Simulation summary

AM05 gives Mn2V2Cr3Ru [Pmmm] (remark: doubtful) a DOS within ~0.4 eV of E$_{F}$ of 0.959 states/eV per atom, a spin polarisation of the electronic states near the Fermi level of 27.66 % and a largest local magnetic moment (spin contribution) of 2.219 Bohr magnetons. DFT (LDA) predicts that the (11-20) surface of MgS2 [R-3m] (5.9 Å film) (remark: doubtful: it includes the strain energy of another functional's geometry) has an E$_{surf}$ of 0.8 J/m².